Crystal & Space group & System & Theory & Result \\
\hline
Hf4TiN5(110) slab & I4/m & 5.0-Å-thick slab & DFT-r2SCAN & work function Φ 2.83 eV \\
KHBr2 & P63/mmc & - & r2SCAN+rVV10 & hole effective mass (harmonic mean over directions) 1.419 m0 \\